DFT results

Compound	Symmetry	Case	Theory	Maximum local spin moment [Bohr magnetons]
rock-salt PbTe	Fm-3m	v_Pb[0] center, 32 atoms/cell	WC	0.000